Simulation summary

According to harmonic transition-state theory on r2SCAN+rVV10//rev-vdW-DF2, H<sub>2</sub>* → 2 H* on ethylbenzene-precovered Mo(321) (1.8 PhEt nm⁻²) (1.67 nm² cell, PhEt: ethylbenzene) (remark: the same calculation in rev-vdW-DF2 missed its lab check on clean surfaces' barriers) has a log10 of the backward rate constant in s⁻¹ (300 °C, per site at unit coverages) of 1.7 and a log10 of the reaction probability per collision from the gas (300 °C, if the layer doesn't block it) of 0.0.
At the harmonic transition-state theory on rev-vdW-DF2 level, the COH* → OH* + C* step on the Si-terminated (210) surface of HfSi (axes b < c < a) (remark: this method missed its lab check on barriers; the surface itself rearranges) shows a log10 of the backward rate constant in s⁻¹ (300 °C, per site at unit coverages) of -2.7.
According to harmonic transition-state theory on optB88-vdW//rev-vdW-DF2, the surface step SiHCl<sub>3</sub>* → SiHCl<sub>2</sub>* + Cl* on the Ni termination of δ-Ni<sub>2</sub>Si(100) (cell axes b < a < c) covered beforehand with 5.7 CO per nm² (slab area 1.05 × 10⁻¹⁴ cm² per cell) (remark: the same calculation in rev-vdW-DF2 missed its lab check on clean surfaces' barriers; the layer rearranges into a higher form than its reference, and a lower one may exist; the saddle has no imaginary mode on a rigid slab; the barrier may be too low, as DFT didn't follow the whole path) has a log10 of the backward rate constant in s⁻¹ (300 °C, per site at unit coverages) of 2.4.
According to harmonic transition-state theory on r2SCAN+rVV10//rev-vdW-DF2, the dissociation step *SiH<sub>3</sub>CH<sub>3</sub> → *CH<sub>3</sub> + *SiH<sub>3</sub> on the (111) facet of Pt (remark: the same calculation in rev-vdW-DF2 missed its lab check on barriers; it probably has a faster way to split; only an estimate, as no saddle converged; a reactant or product has no intact minimum) has a log10 of the backward rate constant in s⁻¹ (300 °C, per site at unit coverages) of 1.1.
At the harmonic transition-state theory on RPBE//rev-vdW-DF2 level, the reaction SiFI3* → SiI3* + F* on Si/Ti-terminated C54-TiSi2(131) (axes a < b < c) (remark: the path may rise further; it probably has a faster way to split; only an estimate, as no saddle converged) shows a log10 of the backward rate constant in s⁻¹ (300 °C, per site at unit coverages) of -4.2 and a log10 of the reaction probability per collision from the gas (300 °C) of -1.2.
According to harmonic transition-state theory on rev-vdW-DF2, Rh(cyclo[C(CH<sub>2</sub>)CHCHCHCH])(chd)* → Rh(chd)* + cyclo[C(CH<sub>2</sub>)CHCHCHCH]* on Rh(100) (chd: 1,3-cyclohexadiene) (remark: this method missed its lab check on barriers) has a log10 of the backward rate constant in s⁻¹ (300 °C, per site at unit coverages) of 9.9.
According to harmonic transition-state theory on optB88-vdW//rev-vdW-DF2, the reaction SiH2I2* → SiH2I* + I* on Si-terminated NbSi2(10-12) precovered with 7.8 CH3 per nm² (1.53 nm² cell) (remark: the same calculation in rev-vdW-DF2 missed its lab check on clean surfaces' barriers; the surface itself rearranges; an adsorbed state may be short-lived; the saddle has no imaginary mode on a rigid slab; the layer rearranges into a higher form than its reference, and a lower one may exist; may include a further rebuilding of the surface; an earlier saddle may be higher) has a log10 of the backward rate constant in s⁻¹ (300 °C, per site at unit coverages) of -0.7.
At the harmonic transition-state theory on RPBE//rev-vdW-DF2 level, the reaction Al(CH3CH(CH2)CH3)(EtCp)* → Al(CH3CH(CH2)CH3)* + (EtCp)* on Al-terminated Ni2Al3(10-11) (remark: no saddle, as the path falls straight to the products) shows a log10 of the backward rate constant in s⁻¹ (300 °C, per site at unit coverages) of 4.1.
At the harmonic transition-state theory on r2SCAN+rVV10//rev-vdW-DF2 level, Ru–hfac bond cleavage on Ru(0001) (Ru(hfac)(CO)<sub>2</sub>* → Ru(CO)<sub>2</sub>* + hfac*) (hfac: hexafluoroacetylacetonate) (remark: the same calculation in rev-vdW-DF2 missed its lab check on barriers; a ligand is bound by another atom than usual; the saddle has no imaginary mode on a rigid slab; the barrier may be too low, as DFT didn't follow the whole path) shows a log10 of the backward rate constant in s⁻¹ (300 °C, per site at unit coverages) of 7.1.
At the harmonic transition-state theory on rev-vdW-DF2 level, the elementary step CuCl* → Cu* + Cl* on the Al-terminated θ-CuAl<sub>2</sub>(001) surface pre-covered with 6.2 C<sub>2</sub>H<sub>5</sub> per nm² (slab area 1.46 × 10⁻¹⁴ cm² per cell) (remark: this method missed its lab check on clean surfaces' barriers; the surface itself rearranges; the layer rearranges into a lower form than its reference; an adsorbed atom has sunk below the surface; the layer has a lower arrangement that the search missed) shows a log10 of the backward rate constant in s⁻¹ (300 °C, per site at unit coverages) of 1.9.
At the harmonic transition-state theory on RPBE//rev-vdW-DF2 level, the reaction SiBr3N(CH3)2* → SiBr2N(CH3)2* + Br* on Si-terminated ZrSi2(021) (axes c < a < b) shows a log10 of the backward rate constant in s⁻¹ (300 °C, per site at unit coverages) of -3.6 and a log10 of the reaction probability per collision from the gas (300 °C) of -14.4.
At the harmonic transition-state theory on r2SCAN+rVV10//rev-vdW-DF2 level, Ir(cyclo[C(CH<sub>2</sub>CH<sub>2</sub>)CHCHCHCH])(chd)* → Ir(chd)* + cyclo[C(CH<sub>2</sub>CH<sub>2</sub>)CHCHCHCH]* on Ir(100) (chd: 1,3-cyclohexadiene) (remark: the same calculation in rev-vdW-DF2 missed its lab check on barriers) shows a log10 of the backward rate constant in s⁻¹ (300 °C, per site at unit coverages) of 1.7.